First-principles data

When the (100) surface plane of Cu1 Mo1 Ti6 (I4/mmm) (10.7 Å thick layer) is calculated with HSE06 hybrid DFT (remark: doubtful: it includes the strain energy of another functional's geometry), the specific surface energy is 1.88 J/m².
When Ag6 O8 S1 Sn1 (I4₁/amd) is calculated with MACE-MPA-0 (machine-learned potential), the c44 is 19.99 GPa, the max. Γ phonon freq. (computed cell) is 956.9 1/cm, the Poisson's ratio (Hill) is 0.350, the longitudinal sound speed in the polycrystalline material is 3.537 km s⁻¹, the transverse elastic wave velocity in the polycrystal is 1.698 km s⁻¹ and the elastic-constant Debye temperature TD is 229.0 K.